We ran Boltzmann equation in r²SCAN+U on NiV3O8 (P1) (remark: without scattering by spins) and found that its κL,max/κL,min at room temperature from the r²SCAN+U phonon BTE is 1.29, its lowest directional κL at room temperature (r2SCAN+U, phonon BTE) is 4.26 W/(m·K) and its κl,avg at room temperature from r²SCAN+U is 4.80 W/(m·K).

We ran Boltzmann equation in r²SCAN+U on Li2NiO2F (C2/m) (remark: without scattering by spins) and found that its κL,max/κL,min at room temperature from the r²SCAN+U phonon BTE is 5.23, its lowest directional κL at room temperature (r2SCAN+U, phonon BTE) is 2.67 W/(m·K), its r2SCAN+U BTE lattice thermal conductivity κ_lat at room temperature, averaged over x, y and z is 8.16 W/(m·K) and its r2SCAN+U direction-averaged lattice thermal conductivity κL for 50 nm grains at room temperature is 6.4 W/(m·K).

When wolframite-type manganese molybdate is calculated with Boltzmann equation in r²SCAN+U (remark: without scattering by spins), the κL,max/κL,min at room temperature from the r²SCAN+U phonon BTE is 2.62, the lowest directional κL at room temperature (r2SCAN+U, phonon BTE) is 2.72 W/(m·K) and the κl,avg at room temperature from r²SCAN+U is 4.80 W/(m·K).

We ran Boltzmann equation in r²SCAN+U on V4O5(PO4)2 (P1) (remark: without scattering by spins) and found that its κL,max/κL,min at room temperature from the r²SCAN+U phonon BTE is 1.43, its lowest directional κL at room temperature (r2SCAN+U, phonon BTE) is 6.05 W/(m·K) and its κl,avg at room temperature from r²SCAN+U is 7.20 W/(m·K).

When NiWO4 (P2/c) is calculated with Boltzmann equation in r²SCAN+U (remark: without scattering by spins), the κL,max/κL,min at room temperature from the r²SCAN+U phonon BTE is 1.79, the lowest directional κL at room temperature (r2SCAN+U, phonon BTE) is 6.89 W/(m·K) and the κl,avg at room temperature from r²SCAN+U is 9.20 W/(m·K).

We ran Boltzmann equation in r²SCAN+U on InMoO4 (Cmmm) (remark: without scattering by spins) and found that its κL,max/κL,min at room temperature from the r²SCAN+U phonon BTE is 2.87, its lowest directional κL at room temperature (r2SCAN+U, phonon BTE) is 9.74 W/(m·K) and its κl,avg at room temperature from r²SCAN+U is 17.3 W/(m·K).

We ran Boltzmann equation in r²SCAN+U on MnTaO4 (P-1) (remark: without scattering by spins) and found that its κL,max/κL,min at room temperature from the r²SCAN+U phonon BTE is 2.00, its lowest directional κL at room temperature (r2SCAN+U, phonon BTE) is 5.53 W/(m·K), its r2SCAN+U BTE lattice thermal conductivity κ_lat at room temperature, averaged over x, y and z is 8.50 W/(m·K) and its r2SCAN+U direction-averaged lattice thermal conductivity κL for 50 nm grains at room temperature is 4.6 W/(m·K).

When olivine FePO4 (Pnma) is calculated with Boltzmann equation in r²SCAN+U (remark: without scattering by spins), the κL,max/κL,min at room temperature from the r²SCAN+U phonon BTE is 1.23, the lowest directional κL at room temperature (r2SCAN+U, phonon BTE) is 7.62 W/(m·K) and the κl,avg at room temperature from r²SCAN+U is 8.33 W/(m·K).

We ran Boltzmann equation in r²SCAN+U on MgMo2O4 (Fd-3m) (remark: without scattering by spins) and found that its κL,max/κL,min at room temperature from the r²SCAN+U phonon BTE is 1.00, its lowest directional κL at room temperature (r2SCAN+U, phonon BTE) is 30.79 W/(m·K) and its κl,avg at room temperature from r²SCAN+U is 30.79 W/(m·K).

When Cu3CdO4 (Pm-3n) is calculated with Boltzmann equation in r²SCAN+U (remark: without scattering by spins), the κL,max/κL,min at room temperature from the r²SCAN+U phonon BTE is 1.00, the lowest directional κL at room temperature (r2SCAN+U, phonon BTE) is 8.17 W/(m·K) and the r2SCAN+U BTE lattice thermal conductivity κ_lat at room temperature, averaged over x, y and z is 8.17 W/(m·K).

When CaFeO2 (P-421m) is calculated with Boltzmann equation in r²SCAN+U (remark: without scattering by spins), the κL,max/κL,min at room temperature from the r²SCAN+U phonon BTE is 1.61, the lowest directional κL at room temperature (r2SCAN+U, phonon BTE) is 6.17 W/(m·K) and the κl,avg at room temperature from r²SCAN+U is 8.68 W/(m·K).

We ran Boltzmann equation in r²SCAN+U on CuV2O6 (copper metavanadate) (P-1) (remark: without scattering by spins) and found that its κL,max/κL,min at room temperature from the r²SCAN+U phonon BTE is 2.87, its lowest directional κL at room temperature (r2SCAN+U, phonon BTE) is 2.73 W/(m·K) and its r2SCAN+U BTE lattice thermal conductivity κ_lat at room temperature, averaged over x, y and z is 5.25 W/(m·K).

When ZnCoFe4O8 (F-43m) is calculated with Boltzmann equation in r²SCAN+U (remark: without scattering by spins), the κL,max/κL,min at room temperature from the r²SCAN+U phonon BTE is 1.00, the lowest directional κL at room temperature (r2SCAN+U, phonon BTE) is 21.34 W/(m·K) and the r2SCAN+U BTE lattice thermal conductivity κ_lat at room temperature, averaged over x, y and z is 21.34 W/(m·K).

When double perovskite Ca2NiWO6 is calculated with Boltzmann equation in r²SCAN+U (remark: without scattering by spins), the κL,max/κL,min at room temperature from the r²SCAN+U phonon BTE is 1.20, the lowest directional κL at room temperature (r2SCAN+U, phonon BTE) is 4.67 W/(m·K) and the κl,avg at room temperature from r²SCAN+U is 5.10 W/(m·K).

When Ba2NiUO6 (Fm-3m) is calculated with Boltzmann equation in r²SCAN+U (remark: without scattering by spins), the κL,max/κL,min at room temperature from the r²SCAN+U phonon BTE is 1.00, the lowest directional κL at room temperature (r2SCAN+U, phonon BTE) is 4.58 W/(m·K) and the κl,avg at room temperature from r²SCAN+U is 4.58 W/(m·K).

When NiAsO3 (P1) is calculated with Boltzmann equation in r²SCAN+U (remark: without scattering by spins), the κL,max/κL,min at room temperature from the r²SCAN+U phonon BTE is 2.26, the lowest directional κL at room temperature (r2SCAN+U, phonon BTE) is 4.03 W/(m·K), the r2SCAN+U BTE lattice thermal conductivity κ_lat at room temperature, averaged over x, y and z is 6.56 W/(m·K) and the r2SCAN+U direction-averaged lattice thermal conductivity κL for 50 nm grains at room temperature is 3.5 W/(m·K).

When infinite-layer SrFeO2 (P4/mmm) is calculated with Boltzmann equation in r²SCAN+U (remark: without scattering by spins), the κL,max/κL,min at room temperature from the r²SCAN+U phonon BTE is 1.78, the lowest directional κL at room temperature (r2SCAN+U, phonon BTE) is 4.82 W/(m·K) and the κl,avg at room temperature from r²SCAN+U is 7.32 W/(m·K).

We ran Boltzmann equation in r²SCAN+U on RbMnIO6 (P312) (remark: without scattering by spins) and found that its κL,max/κL,min at room temperature from the r²SCAN+U phonon BTE is 6.95, its lowest directional κL at room temperature (r2SCAN+U, phonon BTE) is 1.34 W/(m·K) and its r2SCAN+U BTE lattice thermal conductivity κ_lat at room temperature, averaged over x, y and z is 6.65 W/(m·K).

When Sr2NiMoO6 (strontium nickel molybdate) (I4/m) is calculated with Boltzmann equation in r²SCAN+U (remark: without scattering by spins), the κL,max/κL,min at room temperature from the r²SCAN+U phonon BTE is 1.21, the lowest directional κL at room temperature (r2SCAN+U, phonon BTE) is 2.52 W/(m·K), the r2SCAN+U BTE lattice thermal conductivity κ_lat at room temperature, averaged over x, y and z is 2.69 W/(m·K) and the r2SCAN+U direction-averaged lattice thermal conductivity κL for 50 nm grains at room temperature is 2.3 W/(m·K).

We ran Boltzmann equation in r²SCAN+U on double perovskite Sr2MnMoO6 (P21/c) (remark: without scattering by spins) and found that its κL,max/κL,min at room temperature from the r²SCAN+U phonon BTE is 1.13, its lowest directional κL at room temperature (r2SCAN+U, phonon BTE) is 2.35 W/(m·K) and its κl,avg at room temperature from r²SCAN+U is 2.50 W/(m·K).

We ran Boltzmann equation in r²SCAN+U on inverse trirutile Cr2WO6 (remark: without scattering by spins) and found that its κL,max/κL,min at room temperature from the r²SCAN+U phonon BTE is 1.09, its lowest directional κL at room temperature (r2SCAN+U, phonon BTE) is 25.87 W/(m·K) and its r2SCAN+U BTE lattice thermal conductivity κ_lat at room temperature, averaged over x, y and z is 26.63 W/(m·K).

We ran Boltzmann equation in r²SCAN+U on triclinic potassium gadolinium molybdate (remark: without scattering by spins) and found that its κL,max/κL,min at room temperature from the r²SCAN+U phonon BTE is 1.79, its lowest directional κL at room temperature (r2SCAN+U, phonon BTE) is 0.96 W/(m·K) and its κl,avg at room temperature from r²SCAN+U is 1.40 W/(m·K).

When LuWO4 (P2/c) is calculated with Boltzmann equation in r²SCAN+U (remark: without scattering by spins), the κL,max/κL,min at room temperature from the r²SCAN+U phonon BTE is 1.80, the lowest directional κL at room temperature (r2SCAN+U, phonon BTE) is 4.53 W/(m·K), the r2SCAN+U BTE lattice thermal conductivity κ_lat at room temperature, averaged over x, y and z is 6.60 W/(m·K) and the r2SCAN+U direction-averaged lattice thermal conductivity κL for 20 nm grains at room temperature is 2.95 W/(m·K).

We ran Boltzmann equation in r²SCAN+U on AlMoO3 (P21/c) (remark: without scattering by spins) and found that its κL,max/κL,min at room temperature from the r²SCAN+U phonon BTE is 1.31, its lowest directional κL at room temperature (r2SCAN+U, phonon BTE) is 11.05 W/(m·K) and its r2SCAN+U BTE lattice thermal conductivity κ_lat at room temperature, averaged over x, y and z is 12.80 W/(m·K).